1. CH3CH2O on PF3/Ir(111) at a precoverage of 2.9 PF3/nm², supercell area of 1.03 nm²: rev-vdW-DF2 (remark: this method missed its lab check on clean surfaces) formation energy E_f with respect to gaseous CH4, H2O and H2 1.49 eV, change in adsorbate binding energy from the clean surface (positive = weakened, negative = strengthened) 0.01 eV
2. CHOH adsorbed on the (111) surface of rhodium precovered with 1.3 hfac per nm², 1.57 nm² cell, hfac: hexafluoroacetylacetonate: RPBE//rev-vdW-DF2 (remark: the same calculation in rev-vdW-DF2 missed its lab check on clean surfaces) formation energy E_f with respect to gaseous CH4, H2O and H2 1.94 eV
3. SiH3SiH2 on the (10-15) face of ruthenium precovered by N,N′-dimethylacetamidinate at 2.4 per nm², 1.69 nm² cell, Me-amd: N,N'-dimethylacetamidinate: rev-vdW-DF2 (remark: this method missed its lab check on clean surfaces; an adsorbate has partly split; an adsorbed state may be short-lived) formation energy w.r.t. SiH4(g) + H2(g) -3.84 eV